Simulation summary

| Crystal | Space group | Case | Method | Remark | E_vac − E_VBM [eV] |
|---|---|---|---|---|---|
| BaCoF4 | Cmc21 | (010) surface | DFT-r2SCAN | - | 5.2 |
| rhombohedral O6PbSr4 | R-3c | (11-20) slab | DFT-r2SCAN | - | 4.3 |
| triclinic HfNa2O7Si2 | P-1 | (1-10) slab | DFT-r2SCAN | - | 5.8 |
| orthorhombic yttrium sesquiselenide | Fddd | (100) slab | r2SCAN+rVV10 | - | 5.5 |
| perovskite strontium chromite | - | (211) slab | DFT-r2SCAN | - | 4.8 |
| monoclinic GeRbS3Tl | C2/m | (010) slab | r2SCAN+rVV10 | - | 5.2 |
| tetragonal AlInSb2 | P-4m2 | (112) slab | r2SCAN+rVV10 | - | 5.0 |
| monoclinic Fe2I6Li | C2/c | (11-1) slab | DFT-r2SCAN | - | 6.4 |
| tetragonal CdGeIn2N4 | I-42m | (102) slab | r2SCAN+rVV10 | - | 5.4 |
| hexagonal LiNa2P | P6_3/mmc | (0001) slab | r2SCAN+rVV10 | - | 2.4 |
| barite-type CaSO4 | Pnma | (001) surface | DFT-r2SCAN | - | 7.7 |
| orthorhombic AlAs2K2Na | Ibam | (010) slab | DFT-r2SCAN | - | 2.0 |
| tetragonal Al3CuP2Se2 | P-4m2 | (001) slab | DFT-r2SCAN | - | 6.1 |
| monoclinic FeMg2NdO6 | Pc | (010) slab | r2SCAN+U | 4f levels left out | 6.4 |
| CuGaSeS | Cc | (010) surface | DFT-r2SCAN | - | 5.4 |
| orthorhombic Ba2MgO3 | Fddd | (103) slab | DFT-r2SCAN | - | 2.9 |
| MgHgZn2Te4 | I-42m | (102) surface | r2SCAN+rVV10 | - | 5.5 |
| ZnInPSe | R3m | (11-20) surface | r2SCAN+rVV10 | - | 5.7 |
| tetragonal K5Te3 | I4/m | (121) slab | DFT-r2SCAN | - | 3.2 |
| orthorhombic As2Ca2Hg | Cmc2_1 | (130) slab | r2SCAN+rVV10 | - | 3.6 |
| Cu3AsSe4 | Pmn21 | (110) surface | DFT-r2SCAN | - | 4.9 |
| Be3Al2Si6O18 beryl | - | (10-12) slab | DFT-r2SCAN | - | 7.7 |